Q: What does r2SCAN+rVV10 give for Ge(110):H with one H on every top-layer Ge atom, after uptake of 4.4 HCl per nm² (1.36 nm² cell) (remark: a rebuilt layer, which a real surface needn't reach; from a provisional projection)?
A: The ⟨ICOHP⟩ of intact Ge–Ge back bonds prior to surface modification (lifted surface Ge bearing 2 added Cl) is -5.32 eV and the mean ICOHP of the surviving back bonds to germanium after modification, for a lifted surface germanium atom bonded to 2 of the added chlorine atoms is -5.34 eV.